DFT results

formula, space group, functional, remark, total magnetic moment per atom [μ_B/atom]
ZnCrP2O7, P-1, r2SCAN+U, the magnetic order is undecided, 0.36